Computed values

bare a-HfO2, reaction Ru(tmm)(CO)3 → Ru(tmm)(CO)2* + CO (Ru(tmm)(CO)3 = tricarbonyl(trimethylenemethane)ruthenium), in-plane cell area 1.19 nm² / optB88-vdW//r2SCAN+rVV10 (remark: r2SCAN+rVV10 missed its lab check on barriers; one patch of a glass that a learned potential made; the adsorbed molecule has a nearly broken bond) / activation barrier from the adsorbed state 1.24 eV
clean Ru(0001), reaction AlH3(NMe3) → AlH2(NMe3)* + H* (AlH3(NMe3) = trihydrido(trimethylamine)aluminium) at a full inhibitor layer of butanethiol (bound by BuSH → C4H9S* + ½ H2; 5.7 per nm²), at a gas pressure of 10 Pa, in a 1.57 nm² simulation cell / transition-state theory on rev-vdW-DF2//r2SCAN+rVV10 (remark: not checked against measurements; from a constrained structure, not a true saddle; other bonds change too; the inhibitors move aside, over an unknown barrier; the top may be a constrained point on the way into the layer; with estimated vibrations) / Arrhenius activation energy of the reaction from the adsorbed state at 250 °C 2.56 eV / log10 of the forward rate constant from the adsorbed state (s⁻¹) at 250 °C -12.6 / log10 of the reverse rate constant in s⁻¹ at 250 °C -7.9 / decadic logarithm of the reaction probability per incident molecule at 250 °C -27.3
clean W(110), reaction [C5H15N2Si]* + Hf(NMe2)4 → NMe2* + [C5H15N2Si]Hf(NMe2)3* (Hf(NMe2)4 = tetrakis(dimethylamido)hafnium) at a full inhibitor layer of tris(dimethylamino)(methyl)silane (bound by SiMe(NMe2)3 → SiC5H15N2* + C2H6N*; 1.3 per nm²), at a gas pressure of 10 Pa, in a 1.48 nm² simulation cell / transition-state theory on rev-vdW-DF2//r2SCAN+rVV10 (remark: not checked against measurements; from a constrained structure, not a true saddle; with estimated vibrations) / log10 of the forward rate constant from the adsorbed state (s⁻¹) at 250 °C -27.4
clean Cu(111), reaction Co(iPr-amd)2 → C16H33CoN4* + H* (by C-H scission; Co(iPr-amd)2 = bis(N,N'-diisopropylacetamidinato)cobalt), at a gas pressure of 10 Pa, in a 1.48 nm² simulation cell / transition-state theory on rev-vdW-DF2//r2SCAN+rVV10 (remark: this method missed its lab check on sticking probabilities; a lower, reacted state exists; assumes that the H is carried off; the adsorbed molecule has a nearly broken bond) / log10 of the net turnover frequency in s⁻¹ at 150 °C, neglecting competing reactions 3.5 / log10 of the net turnover frequency in s⁻¹ at 250 °C, neglecting competing reactions 1.9 / log10 of the net turnover frequency in s⁻¹ at 350 °C, neglecting competing reactions 0.7 / log10 of the net turnover frequency in s⁻¹ at 450 °C, neglecting competing reactions -0.2
hydroxylated monoclinic ZrO2 (-111) surface with a bridging OH density of 4.5 nm⁻², reaction Ru(acac)3 → Ru(acac)2* + acac* (Ru(acac)3 = tris(acetylacetonato)ruthenium), at a gas pressure of 10 Pa, in a 1.33 nm² simulation cell / transition-state theory on HSE06-D3(BJ)//r2SCAN+rVV10 (remark: r2SCAN+rVV10 missed its lab check on sticking probabilities; a lower, reacted state exists; the product can fall back, so it assumes a further step that takes 1 s; with estimated vibrations) / log10 of the net turnover frequency in s⁻¹ at 150 °C, neglecting competing reactions 0.2 / log10 of the net turnover frequency in s⁻¹ at 250 °C, neglecting competing reactions 0.7 / log10 of the net turnover frequency in s⁻¹ at 350 °C, neglecting competing reactions -0.8 / log10 of the net turnover frequency in s⁻¹ at 450 °C, neglecting competing reactions -3.0
Mo(110)-(2×1)-O (0.5 ML, threefold hollow sites), reaction MoF6 → MoF5* + F*, in-plane cell area 1.12 nm² / rev-vdW-DF2//r2SCAN+rVV10 (remark: r2SCAN+rVV10 missed its lab check on barriers; from a constrained structure, not a true saddle; includes a rearrangement of the surface; its electronic state is in doubt) / activation barrier from the adsorbed state 0.50 eV
Si-H/NH-terminated β-Si3N4(0001) (6.0 and 6.0 nm⁻², respectively), reaction Si-H* + HfCp(NMe2)3 → Si-Hf(C5H5)(NMe2)2* + HNMe2 (HfCp(NMe2)3 = (cyclopentadienyl)tris(dimethylamido)hafnium), in-plane cell area 1.50 nm² / HSE06-D3(BJ)//r2SCAN+rVV10 (remark: not checked against measurements) / reaction energy from the separated reactants to the separated products 0.47 eV
bare TiN(100), reaction [C4H10N]* + MoCl5 → Cl* + [C4H10N]MoCl4* at a full inhibitor layer of butylamine (bound by BuNH2 → C4H10N* + ½ H2; 5.6 per nm²), less one molecule per cell,, 1.78 nm² cell, gas at 10 Pa / transition-state theory on optB88-vdW//r2SCAN+rVV10 (remark: not checked against measurements; from a constrained structure, not a true saddle; in the adsorbed product the ligand only bridges to the surface; no saddle was found; the product can fall back, so it assumes a further step that takes 1 s; the separated products may be too high; with estimated vibrations) / log10 of the net turnover frequency in s⁻¹ at 250 °C, neglecting competing reactions -2.8 / log10 of the net turnover frequency in s⁻¹ at 400 °C, neglecting competing reactions -2.2 / log10 of the net turnover frequency in s⁻¹ at 550 °C, neglecting competing reactions -1.8
bare cubic TaN(100), distorted, reaction Hf(NEtMe)4 → Hf(NEtMe)3* + NEtMe* (Hf(NEtMe)4 = tetrakis(ethylmethylamido)hafnium), 1.54 nm² cell, gas at 10 Pa / transition-state theory on r2SCAN+rVV10 (remark: this method missed its lab check on sticking probabilities; a structure isn't fully relaxed; an approximate top, which may be no true saddle; the ideal slab's distortion is peculiar to this cell) / Arrhenius activation energy of the reaction from the adsorbed state at 250 °C 0.39 eV / log10 of the pre-exponential factor for the reaction from the adsorbed state in s⁻¹ at 250 °C 12.9 / log10 of the forward rate constant from the adsorbed state (s⁻¹) at 250 °C 9.1 / log10 of the reverse rate constant in s⁻¹ at 250 °C 3.8 / decadic logarithm of the reaction probability per incident molecule at 250 °C 0.0
OH-covered wurtzite CoO(0001) (5.7 bridging OH/nm²) as a model for the native oxide on Co, reaction MoO2Cl2 → MoO2Cl* + Cl* at a full inhibitor layer of acetylacetone (enol) (bound by Hacac + OH* → C5H7O2* + H2O; 2.8 per nm²), less one molecule per cell,, in-plane cell area 1.40 nm² / optB88-vdW//r2SCAN+rVV10 (remark: not checked against measurements; this method nearly closes the oxide's gap) / energy change of reaction from isolated reactants to adsorbed products -2.71 eV
amorphous SiO2 surface bearing 4.1 OH groups per nm², reaction [C6H5O]* + MoCl5 → Cl* + [C6H5O]MoCl4 at a full inhibitor layer of phenol (bound by phenol + OH* → C6H5O* + H2O; 4.1 per nm²), at a gas pressure of 10 Pa, in a 1.45 nm² simulation cell / transition-state theory on rev-vdW-DF2//r2SCAN+rVV10 (remark: not checked against measurements; one patch of a glass that a learned potential made; the slab has a lower form; with estimated vibrations) / Arrhenius activation energy of the reaction from the adsorbed state at 400 °C 2.71 eV / log10 of the forward rate constant from the adsorbed state (s⁻¹) at 400 °C -8.1 / log10 of the reverse rate constant in s⁻¹ at 400 °C -0.7 / decadic logarithm of the reaction probability per incident molecule at 400 °C -21.2
OH-terminated a-WO3 (4.1 OH/nm²) as a model for tungsten native oxide, MoO2Cl2 adsorbed on a full inhibitor layer of butylphosphonic acid (bound by BuPO3H2 + OH* → PC4H10O3* + H2O; 1.4 per nm²), less one molecule per cell,, at a gas pressure of 10 Pa, in a 1.46 nm² simulation cell / transition-state theory on ωB97M-V//r2SCAN+rVV10 (remark: not checked against measurements; one patch of a glass that a learned potential made; with estimated vibrations) / log₁₀ of the equilibrium fractional surface coverage of the undissociated molecule at 400 °C, reactions excluded -8.5
hydroxylated rutile SnO2(110) carrying 4.7 terminal OH per nm² and 4.7 bridging OH per nm², bis(ethylcyclopentadienyl)ruthenium adsorbed on a full inhibitor layer of (dimethylamino)trimethylsilane (bound by SiMe3(NMe2) + H* → SiC3H9* + C2H7N; 2.3 per nm²), at a gas pressure of 10 Pa, in a 1.29 nm² simulation cell / transition-state theory on HSE06-D3(BJ)//r2SCAN+rVV10 (remark: not checked against measurements; sensitive to the slab's thickness; with estimated vibrations) / log₁₀ of the equilibrium fractional surface coverage of the undissociated molecule at 250 °C, reactions excluded -9.8
bare Ru(0001) compared with bare amorphous HfO2, initial uptake of bis(cyclopentadienyl)ruthenium with no inhibitor, p_precursor = 10 Pa / transition-state theory on optB88-vdW//r2SCAN+rVV10 (no better than guessing on published processes) (remark: r2SCAN+rVV10 missed its lab check on sticking probabilities; first steps on ideal surfaces, not a film's selectivity; one patch of a glass that a learned potential made; this approach missed its lab check on selectivity; uptake on Ru(0001) may be too high; uptake on bare HfO2 is rough) / log10 of the adsorption rate ratio Ru(0001)/bare HfO2 at 150 °C 11.1
clean C54-TiSi2(001), reaction MoO2Cl2 → MoO2Cl* + Cl* at a full inhibitor layer of bis(dimethylamino)dimethylsilane (bound by SiMe2(NMe2)2 → SiC4H12N* + C2H6N*; 1.3 per nm²), at a gas pressure of 10 Pa, in a 1.57 nm² simulation cell / transition-state theory on optB88-vdW//r2SCAN+rVV10 (remark: not checked against measurements; an upper limit; the slab has a lower form; with estimated vibrations) / log10 of the net turnover frequency in s⁻¹ at 250 °C, neglecting competing reactions 4.2 / log10 of the net turnover frequency in s⁻¹ at 400 °C, neglecting competing reactions 4.2 / log10 of the net turnover frequency in s⁻¹ at 550 °C, neglecting competing reactions 4.1
amorphous MoO3 with 4.1 OH per nm² (a model of molybdenum's native oxide), reaction Ru(tmm)(CO)3 → Ru(tmm)(CO)2* + CO (Ru(tmm)(CO)3 = tricarbonyl(trimethylenemethane)ruthenium) at a full inhibitor layer of aniline (bound by aniline + OH* → C6H6N* + H2O; 2.7 per nm²), 1.46 nm² cell / optB88-vdW//r2SCAN+rVV10 (remark: not checked against measurements; one patch of a glass that a learned potential made) / energy change of reaction from isolated reactants to adsorbed products 0.28 eV
hydroxylated hexagonal La2O3(0001), with 10.0 OH per nm², reaction [C4H9S]* + Ru(tmm)(CO)3 → [C4H9S]Ru(tmm)(CO)2* + CO (Ru(tmm)(CO)3 = tricarbonyl(trimethylenemethane)ruthenium) at a full inhibitor layer of butanethiol (bound by BuSH + OH* → C4H9S* + H2O; 5.8 per nm²), 1.20 nm² cell, gas at 10 Pa / transition-state theory on HSE06-D3(BJ)//r2SCAN+rVV10 (remark: not checked against measurements; from a constrained structure, not a true saddle; the final products' energy is unknown; the slab has a lower form; the surface has many forms, and lower ones may exist; with estimated vibrations) / log10 of the net turnover frequency in s⁻¹ at 150 °C, neglecting competing reactions -73.8 / log10 of the net turnover frequency in s⁻¹ at 250 °C, neglecting competing reactions -60.0 / log10 of the net turnover frequency in s⁻¹ at 350 °C, neglecting competing reactions -50.6
disordered RuO2 layer on Ru(0001), with 3.8 OH per nm² (a model of ruthenium's native oxide), reaction Mo(NtBu)2(NMe2)2 → C12H29MoN4* + H* (by C-H scission; Mo(NtBu)2(NMe2)2 = bis(tert-butylimido)bis(dimethylamido)molybdenum), 1.57 nm² cell / r2SCAN+rVV10 (remark: this method missed its lab check on barriers; one patch of a glass that a learned potential made) / apparent barrier (transition state vs. separated reactants) -2.42 eV
bare Rh(111), reaction HfCl4 → HfCl3* + Cl* at a full inhibitor layer of butanethiol (bound by BuSH → C4H9S* + ½ H2; 7.0 per nm²), less one molecule per cell,, 0.99 nm² cell / optB88-vdW//r2SCAN+rVV10 (remark: not checked against measurements; its electronic state is in doubt; r2SCAN+rVV10's magnetism here may be an artefact; the inhibitors move aside, over an unknown barrier; the reference layer relaxed to a lower form; the top may be a constrained point on the way into the layer) / apparent barrier (transition state vs. separated reactants) 2.95 eV / change in transition-state energy on inhibition, inhibited minus uninhibited, most favourable site on each surface 4.85 eV
bare CoSi2(111), ending in a Si-Co-Si trilayer, reaction MoCl5 → MoCl4* + Cl* at a full inhibitor layer of butanethiol (bound by BuSH → C4H9S* + H*; 3.6 per nm²), 1.10 nm² cell, gas at 10 Pa / transition-state theory on rev-vdW-DF2//r2SCAN+rVV10 (remark: not checked against measurements; each molecule is taken to wait as the bound ion; from a constrained structure, not a true saddle; the adsorbed precursor is ionized, so this holds only at about one per cell; with estimated vibrations) / Arrhenius activation energy of the reaction from the adsorbed state at 400 °C 0.35 eV / log10 of the forward rate constant from the adsorbed state (s⁻¹) at 400 °C 8.6 / log10 of the forward turnover frequency in s⁻¹ at 400 °C, neglecting the reverse reaction 4.1
hydrogen-terminated 4H-SiC(0001) surface with one H bonded to each topmost Si, reaction Ru(PhEt)(Et-chd) → Ru(PhEt)* + Et-chd (Ru(PhEt)(Et-chd) = (1-ethyl-1,4-cyclohexadiene)(ethylbenzene)ruthenium), at a gas pressure of 10 Pa, in a 0.98 nm² simulation cell / transition-state theory on HSE06-D3(BJ)//r2SCAN+rVV10 (remark: r2SCAN+rVV10 missed its lab check on sticking probabilities; a lower path may exist; a structure isn't fully relaxed; crowded by its periodic images; on the hexagonally stacked one of this polytype's two terraces; the saddle may be that of another motion) / log10 of the net turnover frequency in s⁻¹ at 150 °C, neglecting competing reactions -10.4 / log10 of the net turnover frequency in s⁻¹ at 250 °C, neglecting competing reactions -8.4 / log10 of the net turnover frequency in s⁻¹ at 350 °C, neglecting competing reactions -7.1 / log10 of the net turnover frequency in s⁻¹ at 450 °C, neglecting competing reactions -6.1
Si(100)-2×1 fully covered by H–Si–Si–OH dimers with the same orientation along the row, reaction O-H* + HfCl4 → O-HfCl3* + HCl at a full inhibitor layer of (dimethylamino)trimethylsilane (bound by SiMe3(NMe2) + H* → SiC3H9* + C2H7N; 3.4 per nm²), less one molecule per cell,, in-plane cell area 1.18 nm² / rev-vdW-DF2//r2SCAN+rVV10 (remark: not checked against measurements) / reaction energy from the separated reactants to the separated products -0.39 eV
hydroxylated wz-ZnO(0001) slab with a bridging OH surface density of 5.6 nm⁻², reaction O-[C3H9Si]* + HfCl4 → O-HfCl3* + [C3H9Si]Cl at a full inhibitor layer of (dimethylamino)trimethylsilane (bound by SiMe3(NMe2) + H* → SiC3H9* + C2H7N; 2.8 per nm²), in-plane cell area 1.44 nm² / HSE06-D3(BJ)//r2SCAN+rVV10 (remark: not checked against measurements; the polar slab has an unscreened field) / reaction energy from the separated reactants to the separated products -1.78 eV
clean Pt(111), tetrakis(dimethylamido)hafnium adsorbed on a full inhibitor layer of butanal (bound by butanal → C4H7O* + ½ H2; 5.4 per nm²), in-plane cell area 1.67 nm² / transition-state theory on r2SCAN+rVV10 (remark: not checked against measurements; the reference layer relaxed to a lower form; with estimated vibrations) / log10[k_des,mol (s⁻¹)] at 150 °C 12.9